DFT results

crystal, case, method, remark, "log10(reaction probability per collision from the gas) at 300 °C, site blocking by the layer ignored"
reaction CH3OH* → CH3* + OH* on Mo(110) precovered with 1.1 PhMe per nm², in-plane cell area 1.75 nm², harmonic transition-state theory on rev-vdW-DF2, this method missed its lab check on clean surfaces' barriers; any barrier to entering the layer is left out, -3.6